compound & system & functional & remark & average length of the stretching bonds [Å] \\
\hline
(101) surface of α-cristobalite SiO2 with 4.9 Q³ silanols/nm² & band of the C-H stretch of CH2 bonded to C and N (the 3rd highest in wavenumber of 3 such; 2 modes per cell) at the reacting site after the step O-H* + SiMe3(NC4H8) → O-SiMe2(NC4H8)* + CH4, computational cell 1.6 nm² in area & rev-vdW-DF2 & the product may have lower forms & 1.110 \\